Simulation summary

1. P₂TaV (space group No. 44), (0 1 0) surface, 9.9 Å film: PBE mean NN distance 2.414 Å, vertical distance between the film's topmost and bottommost nuclei 8.364 Å, minimum nearest-neighbour distance 2.360 Å
2. In₃SSe₂ (space group No. 8), nanosheet, 2 layers: PBE+D3(BJ) mean NN distance 2.599 Å, thickness excluding van der Waals radii 13.74 Å, average layer-to-layer distance 8.262 Å